Simulation summary

rVV10 run on HfSeTe (C2/m), P substituting for Se, 1 in 12 finished: DOS within ~0.4 eV of EF = 0.188 states/eV per atom
DFT-PBEsol run on TiNb2Sb (P42/mmc) finished: DOS within ~0.4 eV of EF = 1.079 states/eV per atom
HISS run on CaNbSi2O7 (C2) finished: DOS within ~0.4 eV of EF = 0.248 states/eV per atom
vdW-DF run on monoclinic CoCu2In3 (C2/m) finished: DOS within ~0.4 eV of EF = 0.417 states/eV per atom
DFT-PBEsol run on rhombohedral N18Ta17V (R3m) finished: DOS within ~0.4 eV of EF = 0.072 states/eV per atom
r2SCAN+D4 run on CaCu6As2 (P4/mmm) finished: DOS within ~0.4 eV of EF = 0.313 states/eV per atom
MS1 run on tetragonal Mo6TiV (P4/mmm), Zr substituting for vanadium, 1 in 4 finished: DOS within ~0.4 eV of EF = 0.666 states/eV per atom
DFT-r2SCAN run on cubic InLaMgSc (F-43m), neutral antisite Sc on the La sublattice, 32-atom cell finished: DOS within ~0.4 eV of EF = 0.746 states/eV per atom
HISS run on tetragonal GeNiPd (P4/nmm), As substituting for Ni, 1 in 8 finished: DOS within ~0.4 eV of EF = 0.288 states/eV per atom
DFT-HSE06 run on Sr8ZnAg (Cmmm) finished: DOS within ~0.4 eV of EF = 0.928 states/eV per atom, arithmetic mean of the Voigt and Reuss shear moduli = 8.25 GPa, polycrystalline Young's modulus (Hill) = 20.82 GPa, isotropic Poisson ratio (VRH) = 0.262, longitudinal wave speed cL in a polycrystal = 2.848 km/s, polycrystalline shear wave velocity = 1.616 km/s
DFT-PBEsol run on tetragonal Ba5Ga2In (I4/mcm) (remark: doubtful: it relaxed to a cell whose proportions differ from the given one's by over 8%) finished: DOS within ~0.4 eV of EF = 1.194 states/eV per atom
DFT-r2SCAN run on tetragonal SnV3 (P4/mmm), As substituting for Sn, 1 in 8 finished: DOS within ~0.4 eV of EF = 0.851 states/eV per atom
DFT-r2SCAN run on hexagonal Co6Ge5Mn6W (P-62m), far pair finished: DOS within ~0.4 eV of EF = 0.654 states/eV per atom, spin polarization near the Fermi level = -18.06 %, max. atomic spin moment ms = 3.155 Bohr magnetons
OFR2 run on rhombohedral IrLiO6Pb2 (R3), Pt substituting for Li, 1 in 4 finished: DOS within ~0.4 eV of EF = 0.425 states/eV per atom
vdW-DF2 run on Sc2Rh3Ga (P-3m1) finished: DOS within ~0.4 eV of EF = 0.337 states/eV per atom
DFT-PBEsol run on monoclinic Al4MnPd2 (C2/m) finished: DOS within ~0.4 eV of EF = 0.545 states/eV per atom, spin polarization near the Fermi level = -55.27 %, max. atomic spin moment ms = 1.974 Bohr magnetons
DFT-PBEsol run on hexagonal BCo3FeY (P6/mmm), Al substituting for B, 1 in 6 finished: DOS within ~0.4 eV of EF = 0.944 states/eV per atom, spin polarization near the Fermi level = -29.12 %, net spin magnetization integrated over the cell = 25.66 Bohr magnetons, max. atomic spin moment ms = 2.571 Bohr magnetons
DFT-r2SCAN run on NiAs-type titanium monosulfide, Se substituting for S, 12.5% Se finished: DOS within ~0.4 eV of EF = 0.631 states/eV per atom
MS-B86bl run on Ti2AlN (R3m), neutral Ti vacancy (site 1 of 2), 28-atom cell finished: DOS within ~0.4 eV of EF = 0.438 states/eV per atom
DFT-PBEsol run on Pd3CuZn2 (P4/mmm), neutral Pd vacancy (next to 4 Cu, 6 Pd and 4 Zn), 24-atom cell finished: DOS within ~0.4 eV of EF = 0.299 states/eV per atom
HSEsol run on tetragonal Ge2IrRhSr (I-4m2), neutral Ge-site vacancy, 25-atom cell finished: DOS within ~0.4 eV of EF = 0.308 states/eV per atom
rVV10 run on PVS4 (P-1), neutral S interstitial, 36-atom cell (remark: doubtful) finished: DOS within ~0.4 eV of EF = 0.321 states/eV per atom, net spin magnetization integrated over the cell = 0.020 Bohr magnetons, max. atomic spin moment ms = 1.110 Bohr magnetons
DFT-r2SCAN run on monoclinic BaGeSn (P2/c) finished: DOS within ~0.4 eV of EF = 0.139 states/eV per atom
vdW-DF-C09 run on triclinic Se3YZr (P-1) finished: DOS within ~0.4 eV of EF = 0.473 states/eV per atom
r2SCAN+rVV10 run on β1-trinickel silicide, Bi substituting for Si, 1 in 8 finished: DOS within ~0.4 eV of EF = 0.581 states/eV per atom
DFT-PBEsol run on cubic AlNiPdRh (F-43m), neutral antisite Ni on the Pd sublattice, 32-atom cell finished: DOS within ~0.4 eV of EF = 1.184 states/eV per atom, spin polarization near the Fermi level = -46.63 %, net spin magnetization integrated over the cell = 7.112 Bohr magnetons, max. atomic spin moment ms = 0.627 Bohr magnetons
DFT-HSE06 run on cubic Cr4HfNb (F-43m), Co substituting for Cr, 1 in 16 finished: DOS within ~0.4 eV of EF = 0.529 states/eV per atom
DFT-PBEsol run on LiFePb2O6 (R3) finished: DOS within ~0.4 eV of EF = 0.311 states/eV per atom, spin polarization near the Fermi level = -61.75 %, max. atomic spin moment ms = 1.393 Bohr magnetons
r2SCAN-L run on monoclinic WAs2 (tungsten diarsenide) (C2/m), Au substituting for W, 1 in 12 finished: DOS within ~0.4 eV of EF = 0.427 states/eV per atom
DFT-r2SCAN run on monoclinic RhY6Zn (C2/m), Ag substituting for Zn, 1 in 4 finished: DOS within ~0.4 eV of EF = 1.184 states/eV per atom
BEEF-vdW run on hexagonal Au3Co2Ti3 (P-62m), Cu substituting for Au, 1 in 9 finished: DOS within ~0.4 eV of EF = 0.757 states/eV per atom
DFT-r2SCAN run on tetragonal AgAu8Zn5 (I-4), Mg substituting for Zn (site 1 of 2), 1 in 10 finished: DOS within ~0.4 eV of EF = 0.268 states/eV per atom